unmodified NiAl (110) surface, ordered monolayer of C6H6O (R-OH → RO* + ½ H2, R = phenyl)
functional: BEEF-vdW on rev-vdW-DF2 geometries
remark: not checked against measurements; a small difference, which magnifies errors
differential reaction energy per molecule from 3.46 to 4.33 molecules/nm² (negative = favorable): -1.1 eV